| Compound | Symmetry | System | Method | Result |
|---|---|---|---|---|
| Pb2Cd2SSe3 | Cm | at 3 GPa | HSE | theoretical lowest direct bandgap 1.377 eV |
| PSeF3 | No. 31 | under 8 GPa | rev-vdW-DF2 | theoretical lowest direct bandgap 3.138 eV |
| ordered Cd0.75Zn0.25Te | No. 215 | - | HSE | theoretical lowest direct bandgap 1.743 eV; harmonic mean of the directional hole effective masses 0.233 m_e |
| HfSrN2O8 | No. 147 | - | DD-r²SCANH | theoretical lowest direct bandgap 7.367 eV |
| ordered Mg0.5Cd0.25Hg0.25Te | No. 82 | biaxial ε∥ = -3%, (001) plane | DD-RSH-CAM | theoretical lowest direct bandgap 2.051 eV |
| cadmium aluminate (CdAl2O4) | No. 111 | - | QSGW | theoretical lowest direct bandgap 6.212 eV |
| barium dititanate (BaTi2O5) | No. 62 | uniaxially strained by -0.8% along [010] | HSE | theoretical lowest direct bandgap 4.717 eV |
| C20H10N4O2 | No. 2 | under 2 GPa | M08-SO | theoretical lowest direct bandgap 4.065 eV |